compound	symmetry	method	remark	bulk/shear modulus ratio	longitudinal sound velocity vL [km s⁻¹]	shear-wave speed cs [km s⁻¹]	average sound velocity [km s⁻¹]	θ_Debye [K]	glass limit of κ_lat [W/m-K]
HfZr2Pd4As4	Pm	r2SCAN	metallic, and in good metals electrons carry most of the heat	2.41	4.80	2.48	2.78	315	0.79
BaAgScSe2S	#63	r2SCAN	-	1.78	4.20	2.38	2.64	271	0.59
SrGa2Te4 (strontium gallium telluride)	#97	r2SCAN+rVV10	-	1.60	3.17	1.85	2.05	192	0.38
Ta2VC2 (tantalum vanadium carbide)	#12	r2SCAN	metallic, and in good metals electrons carry most of the heat	1.72	6.16	3.53	3.92	509	1.4
La4Sn2Sb	I-42d	r2SCAN	metallic, and in good metals electrons carry most of the heat	1.89	3.69	2.05	2.29	211	0.42
Hf3Zn3N (hafnium zinc nitride)	#227	r2SCAN	metallic, and in good metals electrons carry most of the heat	1.58	4.87	2.86	3.17	380	0.96
Sn2Si2O7	#2	r2SCAN	-	1.90	5.96	3.31	3.69	473	1.3
CaLaMg2Co intermetallic	#123	r2SCAN	metallic, and in good metals electrons carry most of the heat	1.53	4.39	2.59	2.87	284	0.59